First-principles data

Calculations on the reaction O-H* + WF6 → O-WF5* + HF (first ligand exchange) on α-cristobalite SiO₂(101) with 2.4 OSiMe3 and 2.4 OH per nm² (computational cell spanning 1.63 nm^2) with transition-state theory on HSE06-D3(BJ)//r2SCAN+rVV10 with a ωB97M-V cluster correction (remark: r2SCAN+rVV10 missed its lab check on barriers) yield a log10(k/s⁻¹) from the adsorbed state at 300 °C of 2.2 and a log10(k/s⁻¹) from the adsorbed state at 400 °C of 3.6. With r2SCAN, we obtain for rhenium incorporated on the aluminum sublattice (Re_Al) in Mo₃Al [#223] a Bader charge on Re of -0.86 e, a Re site moment, m(Re) of 0 μ_B, a relaxation volume of 2.8 Å³ and a shortest Re-Mo interatomic distance of 2.77 Å. With r2SCAN+rVV10, we obtain for a surface O atom (bonded to 2 In, and to O of the adsorbate; 0.2 Å above the adsorbate-free surface's top heavy atom) beside adsorbed atomic O on In₂O₃(111) (bixbyite, clean surface) (surface coverage 0.56 nm⁻²) (remark: a bond of the surface opens) a length of the shortest oxygen–indium bond of 2.15 Å, a maximum O–In bond length of 2.17 Å and an O–O bond length to the adsorbate of 1.48 Å. Calculations on the carbon-vacancy pair (C_O–V_O) in monoclinic Ga₂O₃ (4-fold Ga-coordinated O site (mean distance 2.01 Å) and 3-fold Ga-coordinated O site (mean distance 1.87 Å), total magnetic moment 1 μB for q = +3 and 0 μB for q = +2) with r2SCAN (remark: one charge is never the lowest (negative U); the pair isn't bound at some charges; from an extrapolated curve; such values missed their lab check) yield a reorganization energy in charge state +3, from the optimized geometry of charge state +2 of 1.04 eV and a Huang-Rhys parameter for charge state +3, from the relaxed geometry of charge state +2 of 26. Calculations on a shorted capacitor of polar (Pca21) Hf0.5Zr0.5O2 (001) between W(110) electrodes (8 cation planes thick, ordered alloy, bcc W strained to fit the film, abrupt single-domain model, polarization counted from cubic fluorite, with Ti in place of the metal of the electrode's first plane at its top interface, polarized away from the top interface, planes counted from the interface that the polarization points away from) with r2SCAN+rVV10 (remark: not checked against measurements) yield a PDOS of cation plane 7 at the Fermi level of 0.0078 per eV per cation and a PDOS of cation plane 8 at the Fermi level of 0.20 per eV per cation. With DD-PBE0 on HSE06 geometries, we obtain for interstitial W in wurtzite GaN [P63mc] (charge +1, spin 1/2, about Cs symmetry, nucleus: Ga with 4 N at 1.93 to 1.96 Å, 4.01 Å from the atom with the most spin, mean of 2 alike) an atomic spin population (Voronoi partitioning) of 0.002 electrons. Calculations on Sb_1 on Al(111) with transition-state theory on RPBE with r2SCAN+rVV10's prefactor (remark: the same calculation in r2SCAN+rVV10 missed its lab check on barriers) yield a per-path rate constant for hopping in the lowest-barrier direction at 25 °C of 4.2e+08 s⁻¹, a per-path rate constant for hopping in the lowest-barrier direction at 100 °C of 2.3e+09 s⁻¹, a per-path rate constant for hopping in the lowest-barrier direction at 250 °C of 1.6e+10 s⁻¹ and a per-path rate constant for hopping in the lowest-barrier direction at 400 °C of 4.8e+10 s⁻¹. Calculations on HfHNF(a) → HfHN(a) + F(a) on HfN(100)-Hf/N with rev-vdW-DF2 (remark: this method missed its lab check) yield an activation energy from the adsorbed reactant of 1.21 eV. With r2SCAN+rVV10 on r2SCAN geometries, we obtain for the recoil ejection of O from the surface of initially bare TiN(100), then modified (added O: 22.4 per nm²) (kick along the outward normal to the O atom, which has 2 O-Ti bonds to the surface and is outermost, 0.71 nm² cell at 0 K) (remark: not checked against measurements) a ΔE for removal of neutral O to infinity (all atoms frozen) of 8.87 eV. With r2SCAN+rVV10, we obtain for a surface Ru atom (bonded to 9 Ru, and to O of the adsorbate; 0.1 Å above the adsorbate-free surface's top heavy atom; one of 3 alike) beside intact adsorbed Hf(OEt)4 on bare Ru(0001) (coverage 0.63 per nm²) a shortest Ru-Ru bond distance of 2.62 Å, a longest Ru-Ru bond distance of 2.76 Å and a ruthenium–oxygen bond distance to the adsorbate of 2.15 Å. With PBEsol, we obtain for the band of the antisymmetric N-H stretch of weakly hydrogen-bonded NH2 bonded to Si (one mode per cell) at the reacting site after the step N-H* + N-HfCl3* → (N)2HfCl2* + HCl (earlier: HfCl4 binds at N-H and loses Cl as HCl) on β-Si₃N₄(0001) surface terminated with 6.0 NH₂ and 6.0 NH per nm² (slab model with a cell area of 1.5 nm²) (remark: another conformer than in r2SCAN+rVV10; the product may have lower forms) an average bond length for the stretching mode of 1.017 Å. Calculations on a substrate-free Hf₀.₅Zr₀.₅O₂ film with a thickness of 6 cation layers, cut parallel to the (111) plane of the polar Pca21 crystal (polar axis c, Hf and Zr in alternate planes, with 1 × (OH⁻ added on the positive face and H⁺ added on the negative face), doped with 2 N for O and 1 O vacancy per 45 Å² cell, dopants in the outermost cation layer at the polarization's positive face) with r2SCAN on r2SCAN+rVV10 geometries (remark: not checked against measurements; includes a lasting rearrangement of the host; sensitive to the arrangement of H) yield a change in vacuum-level offset upon doping (positive-polarization face minus negative-polarization face) of -0.30 eV. With r2SCAN+rVV10, we obtain for the band of the C-O stretch of CO bonded to W (2 modes per cell) at the reacting site after the step W(CO)6 → W(CO)5* + CO* on bare (110)-oriented Mo (slab model with a cell area of 1.1 nm²) (remark: not checked against measurements; the product may have lower forms) an infrared intensity I⊥ (per cell, field perpendicular to the surface plane) of 690 km/mol. With DD-r2SCAN, we obtain for the sulfur vacancy (V_S) in 2H-WS₂ (net magnetization 0 μB (q = 0), 1 μB (q = -1)) (remark: from an extrapolated curve; such barriers missed their lab check, and real ones can be far lower) a classical thermal barrier for electron capture from the 1D configuration-coordinate model, starting charge state 0 of 0.31 eV. Calculations on iridium incorporated on the boron sublattice (Ir_B) in c-BN with r2SCAN with HSE06 band edges yield a highest stable charge q of 2 e. With rev-vdW-DF2//r2SCAN+rVV10, we obtain for the removal of one surface atom as SrF2(g) on tetragonal SrTiO₃(001) with a TiO₂ top layer, originally bare, after O-to-F substitution of 0.8 O per nm² at 2 F per replaced O (in-plane supercell area: 1.21 nm2) (remark: not checked against measurements; an upper bound) a lowest-energy removal cost among the sites examined, any ligands taken off the surface of 5.34 eV. With optB86b-vdW, we obtain for antiparallel bilayer CdI₂-type PbBr₂, sliding AbC AcB → AbC BaC (stacking notation starts at the bottom, capitals mark anions) (remark: not checked against measurements; sensitive to the choice of valence shells) an energy per unit length of a shear soliton (FK model) of 0.363 eV/nm, a Frenkel-Kontorova tensile soliton energy of 0.602 eV/nm and a width of a tensile domain wall in the Frenkel–Kontorova model of 3.46 nm. With r2SCAN, we obtain for an In atom (with a share of the trapped electrons; neighbours O at 2.10, 2.13, 2.17 and 2.18 Å; nearest metal In at 2.91 Å; 2.94 Å from the defect) at interstitial H (charge -1; as a hydroxyl; nearest metals Zn at 2.5 Å, Zn at 2.6 Å, Zn at 2.7 Å, Zn at 2.8 Å and Zn at 2.9 Å) in amorphous In-Zn oxide (In:Zn = 1:2) (remark: a learned potential made the glass; it may ionize in a larger cell; metals trap two of the electrons, and in HSE06 such forms are almost never as stable as charge +1; includes a lasting rearrangement of the glass) an increase in s-electron count within the atomic sphere relative to the same atom without the defect of 0.07. Calculations on the calcium-nitrogen pair (Ca_Zr–N_O) in baddeleyite (ZrO₂) (charge +3, at a 3-fold site of O, C1 symmetry, local vibrational mode: the 3rd highest of 3) with r2SCAN (remark: the structure may be metastable in r2SCAN) yield a fractional contribution to the kinetic energy of the mode from one oxygen atom located 1.24 Å from the defect nitrogen of 0.43, a fractional contribution to the kinetic energy of the mode from one oxygen atom located 1.28 Å from the defect nitrogen of 0.42 and a proportion of the vibrational mode's kinetic energy localised on the nitrogen of the defect of 0.14. With r2SCAN+rVV10, we obtain for the reaction Si-N + HBr → Si-Br + H-N of one molecule with one Si-N bond in amorphous Si₄O₅N₂ network (in the product, for one typical 1.73 Å Si–N bond, with the attacked Si bonded to 2 O and 2 N and the leaving N to 3 Si at 107° and 129° to the bond) (remark: a learned potential made the glass; the attacked bond doesn't fully break) a net charge on the attacked Si by Bader partitioning of 3.11 e, a QTAIM charge of the leaving N atom of -2.08 e, a net atomic charge of the molecule's Br from Bader analysis of -0.67 e and a Bader charge q(H) of the transferred atom of 0.50 e. With r2SCAN, we obtain for NiSi [#62] (MnP type, b < a < c, under hydrostatic tension) (remark: not well converged with the k-mesh, so an early peak may not be real) a hydrostatic stress σh (tension positive) at 0.8% average linear strain of 3.98 GPa, a hydrostatic stress σh (tension positive) at 2% average linear strain of 9.28 GPa, a hydrostatic stress σh (tension positive) at 4% average linear strain of 16.1 GPa and a hydrostatic stress σh (tension positive) at 6% average linear strain of 20.7 GPa. Calculations on a substrate-free film of 6 cation layers cut parallel to (10-10) from a wurtzite-type AlN crystal (P63mc) (3×2 lateral cell (92 Å²), no adsorbates, 1 substitutional Ga at Al sites, dopants in cation layer 1 from the surface) with one-shot HSE06 on r2SCAN+rVV10 orbitals and geometries (remark: the same calculation in r2SCAN+rVV10 missed its lab check) yield a segregation energy per Ga atom from the film center, negative if favored of -0.361 eV per Ga. Calculations on a gallium antisite on the arsenic site (Ga_As) in zincblende GaAs (global-minimum configuration found for each charge state) with r2SCAN (remark: the spin is unsure) yield a relaxation volume in charge state 0 of 5.5 Å³, a biaxial strain coefficient of the formation energy, (001) plane, tensile strain positive, charge state q = 0 of -28 meV/%, a minimum ∂E_form/∂ε over orientations, uniaxial tension along [110] with lateral relaxation, charge state 0 of -50 meV/% and a strain sensitivity of the defect formation energy under [110] uniaxial tensile stress, signed maximum over orientations (q = 0) of 22 meV/%. With LDA, we obtain for a monolayer of In₂SeTe₂ adopting the α-In₂Se₃ structure, layer sequence Te–In–Te–In–Se from top to bottom (the polar form is the one with its fourfold metal below, in a form with sixfold metals and the middle anion off-centre, on its own relaxed lattice) (remark: not checked against measurements; rough, as the gap is nearly or fully closed; the gap closes away from the polar form, so it's sensitive to the k-mesh) a relative energy with respect to the polar structure of -60.35 meV per 5-atom cell.